Simulation summary

## amorphous Ga-Zn oxide (Ga:Zn = 1:5), Zn atom (bonded to 4 O; 3.20 Å from the defect) at an O vacancy holding one H (charge -1; as H on metal; the missing O was bonded to 5 Zn; nearest metals Zn at 2.0 Å, Zn at 2.0 Å, Zn at 2.2 Å, Zn at 2.4 Å and Zn at 2.5 Å)
r²SCAN results
remark: not checked against measurements; a learned potential made the glass; it may ionize in a larger cell; metals trap two of the electrons, and in HSE06 such forms are almost never as stable as charge +1; without the cell's charged background, about 0.2 eV higher per unit of positive charge; with the core hole its sign may differ
initial-state Zn 1s binding-energy shift (relative to its element's mean in the defect-free film): -0.13 eV
initial-state Zn 1s binding-energy shift (relative to the same atom without the defect): 0.00 eV

## amorphous ternary oxide containing indium and zinc in a mole ratio of 1 to 2, Zn atom (bonded to 3 O; to 4 O without the defect; 2.22 Å from the defect) at interstitial H (charge -1; as a hydroxyl; nearest metals Zn at 2.2 Å, Zn at 2.4 Å, Zn at 2.5 Å, Zn at 2.5 Å and Zn at 2.6 Å)
r²SCAN results
remark: not checked against measurements; a learned potential made the glass; it may ionize in a larger cell; metals trap two of the electrons, and in HSE06 such forms are almost never as stable as charge +1; includes a lasting rearrangement of the glass; without the cell's charged background, about 0.2 eV higher per unit of positive charge; with the core hole its sign may differ
initial-state Zn 1s binding-energy shift (relative to its element's mean in the defect-free film): 1.06 eV
initial-state Zn 1s binding-energy shift (relative to the same atom without the defect): 0.90 eV

## amorphous In-Zn oxide (In:Zn = 1:3), Zn atom (bonded to 3 O; to 4 O without the defect; 4.00 Å from the defect) at an O vacancy holding one H (charge +1; as H on metal; the missing O was bonded to 1 In and 3 Zn; nearest metals In at 1.8 Å, Zn at 2.1 Å, Zn at 2.2 Å, Zn at 2.2 Å and In at 3.3 Å)
r²SCAN results
remark: not checked against measurements; a learned potential made the glass; without the cell's charged background, about 0.2 eV higher per unit of positive charge; with the core hole its sign may differ
initial-state Zn 1s binding-energy shift (relative to its element's mean in the defect-free film): 0.75 eV
initial-state Zn 1s binding-energy shift (relative to the same atom without the defect): 0.01 eV

## amorphous phase of In-Ga-Zn-O with 1:1:4 cation stoichiometry, Zn atom (bonded to 3 O; to 4 O without the defect; 1.82 Å from the defect) at an O vacancy (charge 0; the missing O was bonded to 4 Zn; nearest metals Zn at 1.6 Å, Zn at 1.7 Å, Zn at 1.8 Å, Zn at 1.8 Å and Ga at 3.5 Å)
r²SCAN results
remark: not checked against measurements; a learned potential made the glass; with the core hole its sign may differ
initial-state Zn 1s binding-energy shift (relative to its element's mean in the defect-free film): 0.96 eV
initial-state Zn 1s binding-energy shift (relative to the same atom without the defect): 1.01 eV

## amorphous phase of In-Ga-Zn-O with 2:1:3 cation stoichiometry, Zn atom (bonded to 4 O; to 3 O without the defect; 3.64 Å from the defect) at interstitial H (charge -1; as H on metal; nearest metals Zn at 1.6 Å, In at 1.9 Å, In at 3.1 Å, In at 3.3 Å and Zn at 3.5 Å)
r²SCAN results
remark: not checked against measurements; a learned potential made the glass; usually not the lowest form at this charge; without the cell's charged background, about 0.2 eV higher per unit of positive charge; with the core hole its sign may differ
initial-state Zn 1s binding-energy shift (relative to its element's mean in the defect-free film): 0.10 eV
initial-state Zn 1s binding-energy shift (relative to the same atom without the defect): -0.71 eV

## amorphous phase of In-Ga-Zn-O with 3:2:1 cation stoichiometry, Zn atom (bonded to 6 O; to 5 O without the defect; 3.01 Å from the defect) at interstitial H (charge -1; as a hydroxyl; nearest metals Zn at 2.4 Å, Zn at 2.6 Å, Ga at 2.7 Å, In at 2.7 Å and In at 3.0 Å)
r²SCAN results
remark: not checked against measurements; a learned potential made the glass; metals trap two of the electrons, and in HSE06 such forms are almost never as stable as charge +1; includes a lasting rearrangement of the glass; without the cell's charged background, about 0.2 eV higher per unit of positive charge; with the core hole its sign may differ
initial-state Zn 1s binding-energy shift (relative to its element's mean in the defect-free film): -0.27 eV
initial-state Zn 1s binding-energy shift (relative to the same atom without the defect): -0.04 eV

## amorphous phase of InGaZnO4 (270 K/ps quench), Zn atom (bonded to 4 O; to 3 O without the defect; 3.43 Å from the defect) at an O vacancy with one H 4.0 Å away (charge -1; as H on metal; the missing O was bonded to 2 In and 1 Ga; the metals nearest to the vacant site are Zn at 1.7 Å, In at 2.0 Å, In at 2.5 Å, Zn at 3.0 Å and Ga at 3.5 Å)
r²SCAN results
remark: not checked against measurements; a learned potential made the glass; it may ionize in a larger cell; metals trap two of the electrons, and in HSE06 such forms are almost never as stable as charge +1; without the cell's charged background, about 0.2 eV higher per unit of positive charge; with the core hole its sign may differ
initial-state Zn 1s binding-energy shift (relative to its element's mean in the defect-free film): -0.48 eV
initial-state Zn 1s binding-energy shift (relative to the same atom without the defect): -1.18 eV

## amorphous In-Ga-Zn oxide (In:Ga:Zn = 5:1:6), Zn atom (bonded to 4 O; to 5 O without the defect; 2.70 Å from the defect) at an O vacancy (charge 0; the missing O was bonded to 1 In and 2 Zn; nearest metals In at 1.3 Å, Zn at 1.7 Å, Zn at 2.7 Å, Zn at 2.8 Å and Zn at 3.2 Å)
r²SCAN results
remark: not checked against measurements; a learned potential made the glass; includes a lasting rearrangement of the glass; with the core hole its sign may differ
initial-state Zn 1s binding-energy shift (relative to its element's mean in the defect-free film): 0.39 eV
initial-state Zn 1s binding-energy shift (relative to the same atom without the defect): 0.30 eV

## amorphous ternary oxide containing gallium and zinc in a mole ratio of 1 to 2, Zn atom (bonded to 5 O; 4.00 Å from the defect) at interstitial H (charge -1; as H on metal; nearest metals Zn at 1.6 Å, Zn at 1.7 Å, Ga at 2.5 Å, Zn at 2.9 Å and Zn at 2.9 Å)
r²SCAN results
remark: not checked against measurements; a learned potential made the glass; usually not the lowest form at this charge; includes a lasting rearrangement of the glass; without the cell's charged background, about 0.2 eV higher per unit of positive charge; with the core hole its sign may differ
initial-state Zn 1s binding-energy shift (relative to its element's mean in the defect-free film): 0.04 eV
initial-state Zn 1s binding-energy shift (relative to the same atom without the defect): 0.00 eV

## amorphous ternary oxide containing gallium and zinc in a mole ratio of 5 to 1, Zn atom (bonded to 4 O; 3.40 Å from the defect) at an O vacancy (charge +2; the missing O was bonded to 3 Ga; nearest metals Ga at 2.2 Å, Ga at 2.3 Å, Ga at 2.4 Å, Ga at 2.9 Å and Ga at 3.3 Å)
r²SCAN results
remark: not checked against measurements; a learned potential made the glass; without the cell's charged background, about 0.2 eV higher per unit of positive charge; with the core hole its sign may differ
initial-state Zn 1s binding-energy shift (relative to its element's mean in the defect-free film): -0.07 eV
initial-state Zn 1s binding-energy shift (relative to the same atom without the defect): 0.11 eV

## amorphous ternary oxide containing indium and zinc in a mole ratio of 1 to 5, Zn atom (bonded to 4 O; 3.22 Å from the defect) at interstitial H (charge -1; as H on metal; nearest metals Zn at 1.7 Å, In at 1.9 Å, Zn at 2.7 Å, Zn at 2.8 Å and Zn at 3.0 Å)
r²SCAN results
remark: not checked against measurements; a learned potential made the glass; usually not the lowest form at this charge; includes a lasting rearrangement of the glass; without the cell's charged background, about 0.2 eV higher per unit of positive charge; with the core hole its sign may differ
initial-state Zn 1s binding-energy shift (relative to its element's mean in the defect-free film): -0.25 eV
initial-state Zn 1s binding-energy shift (relative to the same atom without the defect): 0.04 eV

## amorphous In-Zn oxide (In:Zn = 5:1), Zn atom (bonded to 4 O; 3.68 Å from the defect) at interstitial H (charge -1; as a hydroxyl; nearest metals Zn at 2.5 Å, Zn at 2.7 Å, In at 2.8 Å, In at 2.8 Å and In at 2.9 Å)
r²SCAN results
remark: not checked against measurements; a learned potential made the glass; it may ionize in a larger cell; metals trap two of the electrons, and in HSE06 such forms are almost never as stable as charge +1; without the cell's charged background, about 0.2 eV higher per unit of positive charge; with the core hole its sign may differ
initial-state Zn 1s binding-energy shift (relative to its element's mean in the defect-free film): 0.13 eV
initial-state Zn 1s binding-energy shift (relative to the same atom without the defect): 0.04 eV